Computed values

- InAl2N3 (Cmc2_1): r2SCANh formation enthalpy -1.13 eV/atom
- RbMo3S3 (P6_3/m): G0W0@r2SCAN (remark: a lower bound) quasihole lifetime at 2 eV from one-shot GW 32.9 fs, inelastic scattering length of holes at 2 eV in the G0W0 approximation 6.3 nm
- CdAl4As4S (Cm), (30-2) surface plane: r2SCAN meta-GGA surface energy σ 0.76 J/m²
- Na2Pd2Sb (C2/c): r2SCAN meta-GGA ρ(300 K) 29.8 μΩ·cm
- Mg3MnTe4 (P-4m2): r2SCAN+rVV10 bulk modulus B0 40 GPa
- BaAgGe (P6_3/mmc): r2SCAN meta-GGA shear modulus G 19 GPa, E 51 GPa
- Cs2WO4 (Pnma): DD-r2SCANH with spin-orbit coupling computed band gap Eg 8.60 eV
- TmHgO (P4/nmm): r2SCAN meta-GGA mean atomic volume 18.6 Å^3/atom
- Zn2Sn2As3P (C2), (11-1) surface plane: r2SCAN+rVV10 surface energy σ 0.83 J/m²
- Mg3Al14O24 (Cm): r2SCAN meta-GGA mass per unit volume 3.61 g/cm3, formation energy with respect to competing phases 21 meV/atom, E_coh per atom 6.27 eV/atom
- BiClF2 (P21/m): r2SCAN+rVV10, harmonic lowest zone-centre optical mode frequency calculated with r2SCAN (negative if imaginary) 30 1/cm, highest Γ-point phonon frequency without LO-TO splitting (r2SCAN) 383 1/cm, r2SCAN frequency of the softest cell-doubling mode (imaginary shown as negative) 23 1/cm, max. imag. phonon freq. (r2SCAN, listed as negative, 0 if none) 0 1/cm, highest r2SCAN phonon frequency 434 1/cm, average phonon frequency ⟨ω⟩ calculated with r2SCAN 193 1/cm
- Zn3Mo2O9 (P2_1/m): HSE06 hybrid DFT computed band gap Eg 4.50 eV
- Sc8CoCu2 (C2/m): r2SCAN meta-GGA second-highest principal plasma energy divided by the highest 0.98, solar absorptivity of a planar surface 47 %, visible light transmission (VLT) at 200 nm film thickness 0.00 %, plasmonic quality factor −ε1/ε2 at 555 nm 0.00, optical reflectance for 555 nm light 48 %, reflectance contrast between polarisations at 555 nm 2 points
- cubic BAs (F-43m): ensemble Monte Carlo (on r2SCAN's valleys corrected by HSE06) (remark: with couplings borrowed from higher states) electron vd (100 kV/cm) 1.03 10⁷ cm/s
- Pb7Ti3O20 (Cmmm): r2SCAN meta-GGA low-frequency dielectric constant 46.0
- pyrochlore Y2Ge2O7 (Fd-3m), temperature: 300, grain: 20, mass of: Y, mass: 276.0: Boltzmann equation in the hybrid HSE06, with Y's mass set to 276 orientationally averaged κph at T = 300 K from the BTE with HSE06 force constants and an artificial mass for one element 5.17 W/(m K), phonon thermal conductivity κph in the best heat-conducting direction at 300 K from HSE06 Boltzmann transport, with the mass of one atomic species altered 5.17 W/(m K), lowest directional κL at 300 K from the HSE06 phonon Boltzmann transport equation with one element's mass modified 5.17 W/(m K), κph along the most conductive direction divided by κph along the least conductive at 300 K (Peierls–Boltzmann equation, HSE06, one element's mass artificially changed) 1.00, directionally averaged lattice thermal conductivity of the isotopically pure crystal at 300 K from the Boltzmann transport equation using HSE06, with an altered atomic mass for one element 5.22 W/(m K), mean frequency-normalised phonon broadening at 300 K from HSE06 Boltzmann transport with one element's atomic mass artificially changed 2.08 %